Calculated properties

According to r2SCAN+rVV10, AgC4N3 in Ima2 has a rigidity modulus of 4.2 GPa, a Young's modulus (Y) of 12.2 GPa, a Poisson ratio of 0.43, a volumetric mass density of 2.77 g/cm3, a bulk modulus B of 21.2 GPa and a universal anisotropy index A^U of 8.6.

At the r2SCAN+U level, orthorhombic Ca2MoO4 in Pbca, orthorhombic shows a rigidity modulus of 58.2 GPa, a Young's modulus (Y) of 154 GPa, a Poisson ratio of 0.32, a volumetric mass density of 4.31 g/cm3, a bulk modulus B of 142 GPa and a universal anisotropy index A^U of 0.52.

According to r²SCAN, tetragonal In3IrY4 in P4/mmm, tetragonal has a rigidity modulus of 30.0 GPa, a Young's modulus (Y) of 79.0 GPa, a Poisson ratio of 0.32, a volumetric mass density of 7.44 g/cm3, a bulk modulus B of 71.3 GPa and a universal anisotropy index A^U of 1.7.

According to r²SCAN, Cs2RbLuF6 in Fm-3m has a rigidity modulus of 13.0 GPa, a Young's modulus (Y) of 34.4 GPa, a Poisson ratio of 0.33, a volumetric mass density of 4.84 g/cm3, a bulk modulus B of 33.4 GPa and a universal anisotropy index A^U of 3.5.

According to r²SCAN, trigonal Mo2W in P-3m1, trigonal has a rigidity modulus of 138 GPa, a Young's modulus (Y) of 358 GPa, a Poisson ratio of 0.29, a volumetric mass density of 13.2 g/cm3, a bulk modulus B of 289 GPa and a universal anisotropy index A^U of 0.15.

At the r2SCAN+rVV10 level, orthorhombic C2H7N3O3 in Pna2_1, orthorhombic shows a rigidity modulus of 11.8 GPa, a Young's modulus (Y) of 30.7 GPa, a Poisson ratio of 0.31, a volumetric mass density of 1.68 g/cm3, a bulk modulus B of 21.8 GPa and a universal anisotropy index A^U of 1.7.

According to r2SCAN+U+rVV10, triclinic F8Ge2V in P-1, triclinic has a rigidity modulus of 8.8 GPa, a Young's modulus (Y) of 22.4 GPa, a Poisson ratio of 0.27, a volumetric mass density of 3.56 g/cm3, a bulk modulus B of 12.4 GPa and a universal anisotropy index A^U of 6.1.

According to r²SCAN, cubic AgF6Fr2In in Fm-3m, cubic has a rigidity modulus of 13.8 GPa, a Young's modulus (Y) of 37.6 GPa, a Poisson ratio of 0.37, a volumetric mass density of 6.81 g/cm3, a bulk modulus B of 47.1 GPa and a universal anisotropy index A^U of 0.08.

According to r²SCAN, tetragonal Cu2Fe3O8Se2Sr4 in I4/mmm, tetragonal has a rigidity modulus of 48.4 GPa, a Young's modulus (Y) of 122 GPa, a Poisson ratio of 0.26, a volumetric mass density of 5.62 g/cm3, a bulk modulus B of 82.0 GPa and a universal anisotropy index A^U of 0.66.

At the r²SCAN level, tetragonal Ir2TaV5 in P-4m2, tetragonal shows a rigidity modulus of 131 GPa, a Young's modulus (Y) of 336 GPa, a Poisson ratio of 0.28, a volumetric mass density of 12.1 g/cm3, a bulk modulus B of 254 GPa and a universal anisotropy index A^U of 0.27.

According to r2SCAN+U+rVV10, monoclinic BrI3V2 in C2/m, monoclinic has a rigidity modulus of 11.6 GPa, a Young's modulus (Y) of 28.9 GPa, a Poisson ratio of 0.24, a volumetric mass density of 4.98 g/cm3, a bulk modulus B of 16.0 GPa and a universal anisotropy index A^U of 2.7.

According to r²SCAN, tetragonal Ba3O5Rh in P4/mbm, tetragonal has a rigidity modulus of 26.9 GPa, a Young's modulus (Y) of 72.3 GPa, a Poisson ratio of 0.34, a volumetric mass density of 6.13 g/cm3, a bulk modulus B of 75.7 GPa and a universal anisotropy index A^U of 0.72.

At the r2SCAN+U level, tetragonal NbO6Sr2V in I4/m, tetragonal shows a rigidity modulus of 92.3 GPa, a Young's modulus (Y) of 234 GPa, a Poisson ratio of 0.27, a volumetric mass density of 5.54 g/cm3, a bulk modulus B of 170 GPa and a universal anisotropy index A^U of 0.22.

According to r2SCAN+rVV10, RbNa2Ag3Sb2 in R-3m has a rigidity modulus of 17.3 GPa, a Young's modulus (Y) of 43.1 GPa, a Poisson ratio of 0.24, a volumetric mass density of 5.32 g/cm3, a bulk modulus B of 27.5 GPa and a universal anisotropy index A^U of 0.62.

According to r²SCAN, tetragonal CdPd2Sm2 in P4/mbm, tetragonal has a rigidity modulus of 29.7 GPa, a Young's modulus (Y) of 79.6 GPa, a Poisson ratio of 0.34, a volumetric mass density of 9.12 g/cm3, a bulk modulus B of 84.0 GPa and a universal anisotropy index A^U of 0.32.

According to r²SCAN, orthorhombic MgO3Zr in Pnma, orthorhombic has a rigidity modulus of 91.9 GPa, a Young's modulus (Y) of 235 GPa, a Poisson ratio of 0.28, a volumetric mass density of 4.74 g/cm3, a bulk modulus B of 174 GPa and a universal anisotropy index A^U of 0.10.

At the r2SCAN+rVV10 level, monoclinic BaBi2Rh2 in P2_1/m, monoclinic shows a rigidity modulus of 24.5 GPa, a Young's modulus (Y) of 67.3 GPa, a Poisson ratio of 0.37, a volumetric mass density of 10.2 g/cm3, a bulk modulus B of 86.4 GPa and a universal anisotropy index A^U of 0.78.

According to r²SCAN, CaLaSn in I4/mmm has a rigidity modulus of 30.6 GPa, a Young's modulus (Y) of 74.5 GPa, a Poisson ratio of 0.22, a volumetric mass density of 4.93 g/cm3, a bulk modulus B of 43.9 GPa and a universal anisotropy index A^U of 0.40.

According to r2SCAN+U, monoclinic Na2Mn(SO4)2·4H2O in P2_1/c, monoclinic has a rigidity modulus of 20.1 GPa, a Young's modulus (Y) of 51.0 GPa, a Poisson ratio of 0.27, a volumetric mass density of 2.40 g/cm3, a bulk modulus B of 36.5 GPa and a universal anisotropy index A^U of 0.24.

At the r²SCAN level, Sr3RhTiO7 in I4mm shows a rigidity modulus of 83.1 GPa, a Young's modulus (Y) of 211 GPa, a Poisson ratio of 0.27, a volumetric mass density of 5.61 g/cm3, a bulk modulus B of 153 GPa and a universal anisotropy index A^U of 0.06.

At the r²SCAN level, LaYNiIr in Amm2 shows a rigidity modulus of 26.8 GPa, a Young's modulus (Y) of 72.7 GPa, a Poisson ratio of 0.35, a volumetric mass density of 9.01 g/cm3, a bulk modulus B of 82.2 GPa and a universal anisotropy index A^U of 0.68.

At the r²SCAN level, orthorhombic Ba5CaMg6 in Immm, orthorhombic shows a rigidity modulus of 10.3 GPa, a Young's modulus (Y) of 25.8 GPa, a Poisson ratio of 0.26, a volumetric mass density of 3.02 g/cm3, a bulk modulus B of 17.7 GPa and a universal anisotropy index A^U of 2.4.

At the r2SCAN+U+rVV10 level, triclinic C2H14F2Fe2N2O10S2 in P-1, triclinic shows a rigidity modulus of 18.7 GPa, a Young's modulus (Y) of 48.5 GPa, a Poisson ratio of 0.30, a volumetric mass density of 2.46 g/cm3, a bulk modulus B of 38.1 GPa and a universal anisotropy index A^U of 1.0.

At the r²SCAN level, tetragonal LaPd2PtSi in P4mm, tetragonal shows a rigidity modulus of 41.5 GPa, a Young's modulus (Y) of 113 GPa, a Poisson ratio of 0.36, a volumetric mass density of 10.1 g/cm3, a bulk modulus B of 131 GPa and a universal anisotropy index A^U of 0.50.